| compound | symmetry | system | functional | result |
|---|---|---|---|---|
| TaWS₄ | P6̄m2 | - | r²SCAN+rVV10 | DOS within ~0.4 eV of EF 0.336 states/eV per atom |
| Pd₇Se₂ (010) | P2₁/c | slab thickness = 5.3 Å | DFT-r2SCAN | electron work function 4.72 eV |
| CrCl₃ | C2/m | 2D form, 1 ML | DFT-HSE06 | valence band maximum below the vacuum level 8.46 eV |
| BaPbZr2O6 | Amm2 | neutral O vacancy (3-fold site), 30-atom cell | HSE06@PBE | computed widest gap in the density of states around EF 2.216 eV; computed HOMO-LUMO gap 1.342 eV |